Simulation summary

r2SCAN meta-GGA run on Ti4W (P21/m) finished: smallest interatomic separation = 2.517 Å
HSE06 hybrid DFT run on K3OBr (P4/mbm) finished: calculated minimum direct band gap = 2.142 eV
DFT (PBEsol) run on (010)-oriented monoclinic La₃NPSb surface (P2₁/m), 12.9 Å thick film finished: VBM depth below vacuum = 3.06 eV
MACE-MPA-0 (machine-learned potential) run on WC-type ruthenium monoboride, Ni dopant on a Ru site (Ni_{Ru}), 1 of 18 replaced finished: ΔE_sub = 0.79 eV
HSE06 hybrid DFT run on Mg2Cd3S2Te3 (I-4m2) finished: atomic volume = 30.4 A^3/atom
DFT-LDA run on rhombohedral Ge₅Si₄C (R3m) finished: density of states within about 0.2 eV of the Fermi energy = 0.066 states/eV per atom
GAM run on Co8Si (I4/mmm), Zn substituting for Co (next to 11 Co and 1 Si), 1 in 24 (remark: doubtful: it includes the strain energy of another functional's geometry) finished: ΔE_sub = 0.33 eV
GW (G0W0@r²SCAN) run on monoclinic Ge₃Si₃N₈ (Cc), neutral vacancy on the Ge sublattice (V_{Ge}) (site 1 of 3), 28-atom supercell finished: calculated width of the largest electronic gap close to EF = 2.877 eV, calculated E_gap (HOMO-LUMO) = 1.300 eV
HSE06 hybrid DFT run on trigonal RbKSn₂Bi₂ (P3m1), neutral interstitial H atom (Hᵢ), 24-atom supercell finished: calculated E_gap (HOMO-LUMO) = 0.000 eV
HSE06 hybrid DFT run on (010)-oriented monoclinic VHf₂NbC₄ surface (C2/m), 7.9 Å thick film finished: density of states within about 0.2 eV of the Fermi energy = 0.212 states/eV per atom
HSE06 hybrid DFT run on orthorhombic indium(II) sulfide (Pnnm), Ni dopant on a S site (Ni_{S}), 1 of 16 replaced finished: calculated width of the largest electronic gap close to EF = 1.970 eV, calculated E_gap (HOMO-LUMO) = 1.970 eV [observed: undoped InS (orthorhombic, Pnnm): band gap = 2.07 eV (4.2 K)]
r2SCAN meta-GGA run on (100)-oriented tetragonal Cd₅SeTe₄ surface (I4̄m2), 4.5 Å thick film finished: VBM depth below vacuum = 5.63 eV